La2Ir4ZnGe3 (space group P-4m2), neutral La vacancy, 30-atom cell / r2SCAN+SOC / near-Fermi-level density of states (DOS, window half-width ≈ 0.4 eV) 0.479 states/eV per atom
RuIr2Cu2Al4 (space group C2) / BEEF-vdW / near-Fermi-level density of states (DOS, window half-width ≈ 0.4 eV) 0.658 states/eV per atom
CrB-type YSi (space group Cmcm) / HISS / near-Fermi-level density of states (DOS, window half-width ≈ 0.4 eV) 0.400 states/eV per atom
CaPd3Au2 (space group P6/mmm) / LDA / near-Fermi-level density of states (DOS, window half-width ≈ 0.4 eV) 0.585 states/eV per atom
Ta2CrB6 (space group P6/mmm) / HSE06 / near-Fermi-level density of states (DOS, window half-width ≈ 0.4 eV) 0.182 states/eV per atom / spin polarization near the Fermi level -0.72 % / largest on-site spin moment 2.616 Bohr magnetons
V2CS (space group R-3m), neutral vanadium vacancy, cell size N_atoms = 28 / r2SCAN+D3(BJ) / near-Fermi-level density of states (DOS, window half-width ≈ 0.4 eV) 0.574 states/eV per atom
Ti3Ru2Rh (space group P4/mmm) / PBEsol / near-Fermi-level density of states (DOS, window half-width ≈ 0.4 eV) 0.734 states/eV per atom
MoCo3Si5 (space group I-4m2), ruthenium on the cobalt site (next to 8 Si), 1/12 substitution / PBEsol / near-Fermi-level density of states (DOS, window half-width ≈ 0.4 eV) 0.316 states/eV per atom
PbSi3 (space group P-4m2), indium on the lead site, 1/8 substitution / LAK / near-Fermi-level density of states (DOS, window half-width ≈ 0.4 eV) 0.178 states/eV per atom
D03 Fe3Ga, germanium on the iron site (next to 8 Fe), doped with 8.33% germanium / v2-sregTM / near-Fermi-level density of states (DOS, window half-width ≈ 0.4 eV) 0.894 states/eV per atom / spin polarization near the Fermi level -33.25 % / net spin magnetisation per cell 20.98 Bohr magnetons / largest on-site spin moment 2.493 Bohr magnetons
YGa6 (space group P4/nbm) / PBEsol / near-Fermi-level density of states (DOS, window half-width ≈ 0.4 eV) 0.205 states/eV per atom
Ba2As (space group Pnma), neutral barium vacancy (9-fold site), cell size N_atoms = 24 / mTASK / near-Fermi-level density of states (DOS, window half-width ≈ 0.4 eV) 0.434 states/eV per atom
ZrRuAu2 (space group P4/mmm), neutral N interstitial, 32-atom cell / PBEsol / near-Fermi-level density of states (DOS, window half-width ≈ 0.4 eV) 0.320 states/eV per atom
Pt4Cu3AgBi8 (space group P-3m1) / r2SCAN / near-Fermi-level density of states (DOS, window half-width ≈ 0.4 eV) 0.382 states/eV per atom / mixing energy relative to PtAgBi2 and PtCuBi2 in the P-3m1 structure 11.82 meV atom⁻¹
Hf6PtIn2 (space group P-62m), neutral hafnium vacancy (13-fold site), cell size N_atoms = 27 / MS0 / near-Fermi-level density of states (DOS, window half-width ≈ 0.4 eV) 0.851 states/eV per atom
Sr2Cu2Zn (space group C2/m) / PBEsol / near-Fermi-level density of states (DOS, window half-width ≈ 0.4 eV) 0.529 states/eV per atom / Voigt–Reuss–Hill shear modulus 17.76 GPa / VRH-averaged elastic modulus E 45.29 GPa / polycrystalline Poisson's ratio ν (Hill average) 0.275 / longitudinal wave velocity of the polycrystalline aggregate 3.318 km/s / transverse acoustic velocity vT in polycrystalline form 1.849 km/s
Fe4Pt5Ni (space group P4/mmm) / HSE06 / near-Fermi-level density of states (DOS, window half-width ≈ 0.4 eV) 0.415 states/eV per atom / spin polarization near the Fermi level -49.46 % / largest on-site spin moment 3.531 Bohr magnetons
Y2FePt3Ge4 (space group P-4m2) / PBEsol / near-Fermi-level density of states (DOS, window half-width ≈ 0.4 eV) 0.530 states/eV per atom
Ba2Mg3In4Al (space group P-4m2), Pb substituting for In (site 3 of 3), 1 in 16 / r2SCAN+rVV10+SOC / near-Fermi-level density of states (DOS, window half-width ≈ 0.4 eV) 0.395 states/eV per atom
La2Cu2GeSn (space group P-6m2), neutral germanium antisite on the tin site, cell size N_atoms = 24 / PBEsol / near-Fermi-level density of states (DOS, window half-width ≈ 0.4 eV) 0.492 states/eV per atom
SrYZn2Ga2 (space group P-3m1) / PBEsol / near-Fermi-level density of states (DOS, window half-width ≈ 0.4 eV) 0.383 states/eV per atom
Y4MnRe5Ni2Si8 (space group I-42m) / PBEsol / near-Fermi-level density of states (DOS, window half-width ≈ 0.4 eV) 0.643 states/eV per atom / spin polarization near the Fermi level -3.26 % / largest on-site spin moment 2.279 Bohr magnetons / mixing energy relative to Y2Mn3NiSi4 and Y2Re3NiSi4 in the P-4m2 structure 3.997 meV atom⁻¹
Mn11Si5 (space group Pm-3m), neutral silicon antisite on the manganese site (next to 3 Mn and 5 Si), cell size N_atoms = 32 / r2SCAN (remark: doubtful) / near-Fermi-level density of states (DOS, window half-width ≈ 0.4 eV) 0.500 states/eV per atom / spin polarization near the Fermi level 82.55 % / net spin magnetisation per cell 5 Bohr magnetons / largest on-site spin moment 2.892 Bohr magnetons
Nb2Mo2S3Se5 (space group Cm) / HSE06+D3(BJ) / near-Fermi-level density of states (DOS, window half-width ≈ 0.4 eV) 0.202 states/eV per atom
BaScAu (space group P4/nmm), hafnium on the scandium site, 1/8 substitution / HSE12s / near-Fermi-level density of states (DOS, window half-width ≈ 0.4 eV) 1.115 states/eV per atom
SnGe2Si5 (space group P3m1), phosphorus on the silicon site (site 4 of 10), 1/30 substitution / PBEsol / near-Fermi-level density of states (DOS, window half-width ≈ 0.4 eV) 0.164 states/eV per atom
Nb3Mo3CoAl (space group R3), gold on the cobalt site, 1/4 substitution / SOGGA / near-Fermi-level density of states (DOS, window half-width ≈ 0.4 eV) 1.067 states/eV per atom / spin polarization near the Fermi level 0.16 % / net spin magnetisation per cell 5.634 Bohr magnetons / largest on-site spin moment 1.088 Bohr magnetons
D022 NbAl3, lanthanum on the niobium site, 1/9 substitution / HSE06 / near-Fermi-level density of states (DOS, window half-width ≈ 0.4 eV) 0.171 states/eV per atom
Ta2WMoN4 (space group P2/m), vanadium on the tantalum site (site 2 of 2), 1/8 substitution / PBEsol / near-Fermi-level density of states (DOS, window half-width ≈ 0.4 eV) 0.406 states/eV per atom
Ca2HfIr3 (space group P63/mmc), neutral Ca vacancy, 36-atom cell / r2SCAN+SOC / near-Fermi-level density of states (DOS, window half-width ≈ 0.4 eV) 0.620 states/eV per atom
Sc4AuCu2Ga (space group R-3m) / rVV10 / near-Fermi-level density of states (DOS, window half-width ≈ 0.4 eV) 0.816 states/eV per atom
BaIrO3 (space group P6_3mc) / rSCAN / near-Fermi-level density of states (DOS, window half-width ≈ 0.4 eV) 0.444 states/eV per atom